Computed values

We ran optB88-vdW on rev-vdW-DF2 geometries on an ordered monolayer of the phosphonic acid C11H26NO3P (R-PO(OH)2 → RPO3H* + ½ H2, R = 11-aminoundecyl) on bare Ir(111) surface (packing density 3.93 molecules/nm², 1 per supercell) (remark: not checked against measurements; noisy by about 0.05 eV) and found that its work function of the uncoated surface is 5.77 eV.